* polar orthorhombic (Pca21) Hf0.5Zr0.5O2 with Ga on 12.5% of the cation sites and compensating vacancies on 3.12% of the O sites, unstressed, one Hf14Zr14Ga4O62 SQS, +P to −P along the lowest unconstrained path located, 32 f.u. switched: DFT-LDA (remark: not checked against measurements) activation barrier for ferroelectric switching 57.6 meV per formula unit
* gadolinium-doped wurtzite GaN (16.7% of cation sites), film orientation (0001), +3% biaxial strain, single quasi-random Ga40Gd8N48 supercell, lowest unconstrained path located for switching 48 formula units: r2SCAN meta-GGA (remark: not checked against measurements) activation barrier for ferroelectric switching 71.9 meV per formula unit
* Hf0.5Zr0.5O2 (polar orthorhombic, No. 29) doped with Sc and Ta on 3.12% and 3.12% of the cation sites respectively, no applied stress, Hf15Zr15ScTaO64 quasirandom supercell (one configuration), homogeneous reversal via polar-spacer layer interchange: DFT (PBEsol) (remark: not checked against measurements; another path to the same state is lower) activation barrier for ferroelectric switching 90.5 meV per formula unit
* indium-doped wurtzite AlN (16.7% of cation sites), biaxially strained (-2%) (0001) film, single Al40In8N48 SQS, coherent polarization reversal through the layered hexagonal phase: DFT (PBEsol) (remark: not checked against measurements) activation barrier for ferroelectric switching 628.6 meV per formula unit, energy offset of the reversed-polarization state from the starting state, without dopant migration 0.3 meV per formula unit, Ps along c (ΔP/2) 139.5 μC/cm²
* gadolinium-doped wurtzite GaN (8.33% of cation sites), biaxially strained (+1%) (0001) film, single Ga44Gd4N48 SQS, coherent polarization reversal through the layered hexagonal phase: DFT-LDA (remark: not checked against measurements) activation barrier for ferroelectric switching 463.6 meV per formula unit, energy offset of the reversed-polarization state from the starting state, without dopant migration 0.4 meV per formula unit
* lutetium-doped wurtzite AlN (8.33% of cation sites), film orientation (0001), +1% biaxial strain, single quasi-random Al44Lu4N48 supercell, lowest unconstrained path located for switching 48 formula units: r2SCAN+rVV10 (remark: not checked against measurements) activation barrier for ferroelectric switching 77.0 meV per formula unit
* wurtzite AlN with Cr on 50% of the cation sites, stress-free, one quasi-random Al24Cr24N48 cell, uniform polarization reversal through the layered hexagonal structure: r2SCAN meta-GGA (remark: not checked against measurements; an electronic state is unsure; a structure has almost no gap, so the k-mesh may be too coarse) activation barrier for ferroelectric switching 10.3 meV per formula unit, energy offset of the reversed-polarization state from the starting state, without dopant migration 0.0 meV per formula unit
* orthorhombic Pca2_1 Hf0.5Zr0.5O2 with Al and Ge on 6.25% and 3.12% of the cation sites and compensating V_O on 1.56% of the O sites, unstressed, one Zr15Hf14Al2GeO63 SQS, +P to −P along the lowest unconstrained path located, 32 f.u. switched: HSE06 on r2SCAN+rVV10 geometries (remark: not checked against measurements) activation barrier for ferroelectric switching 18.6 meV per formula unit
* Ca and Si co-doped wurtzite GaN (25% and 25% of cation sites, respectively), unstressed, one Ga24Ca12Si12N48 SQS, +P to −P along the lowest unconstrained path located, 48 f.u. switched: r2SCAN meta-GGA (remark: not checked against measurements) activation barrier for ferroelectric switching 53.9 meV per formula unit
* polar orthorhombic (Pca21) HfO2 with Zr on 75% of the cation sites, with the dopants filling adjacent cation planes in turn, normal to the polar phase's c axis, stress-free, Zr24Hf8O64 cell, uniform polarization reversal with oxygen crossing the cation planes, through Pbcm: r2SCAN+rVV10 (remark: not checked against measurements) activation barrier for ferroelectric switching 138.9 meV per formula unit, energy offset of the reversed-polarization state from the starting state, without dopant migration 0.0 meV per formula unit, Ps along c (ΔP/2) 66.9 μC/cm²
* wurtzite AlN with Sc on 16.7% of the cation sites, (0001) film at -3% biaxial strain, one quasi-random Al40Sc8N48 cell, uniform polarization reversal through the layered hexagonal structure: HSE06 on r2SCAN+rVV10 geometries (remark: not checked against measurements) activation barrier for ferroelectric switching 580.1 meV per formula unit
* Mg and Si co-doped wurtzite GaN (16.7% and 16.7% of cation sites, respectively), unstressed, one Ga32Mg8Si8N48 SQS, +P to −P along the lowest unconstrained path located, 48 f.u. switched: HSE06 on r2SCAN+rVV10 geometries (remark: not checked against measurements) activation barrier for ferroelectric switching 95.2 meV per formula unit
* wurtzite Al0.75Sc0.25N with In on 4.17% of the cation sites, stress-free, one quasi-random Al34Sc12In2N48 cell, lowest unconstrained path found for polarization reversal in 48 formula units: r2SCAN meta-GGA (remark: not checked against measurements) activation barrier for ferroelectric switching 73.5 meV per formula unit
* boron-doped wurtzite AlN (16.7% of cation sites), film orientation (0001), -1% biaxial strain, single quasi-random Al40B8N48 supercell, lowest unconstrained path located for switching 48 formula units: HSE06 on r2SCAN+rVV10 geometries (remark: not checked against measurements) activation barrier for ferroelectric switching 80.3 meV per formula unit
* orthorhombic Pca2_1 ZrO2 with Y and Ti on 6.25% and 3.12% of the cation sites and compensating V_O on 1.56% of the O sites, fully relaxed, one Zr29Y2TiO63 SQS, uniform switching through the tetragonal P4_2/nmc structure: DFT-LDA (remark: not checked against measurements) activation barrier for ferroelectric switching 16.7 meV per formula unit, energy offset of the reversed-polarization state from the starting state, without dopant migration -0.2 meV per formula unit, Ps along c (ΔP/2) 50.3 μC/cm²
* wurtzite Al0.83Sc0.17N with compensating vacancies on 4.17% of the cation sites and compensating vacancies on 4.17% of the N sites, stress-free, one quasi-random Al38Sc8N46 cell, lowest unconstrained path found for polarization reversal in 48 formula units: DFT-LDA (remark: not checked against measurements) activation barrier for ferroelectric switching 50.6 meV per formula unit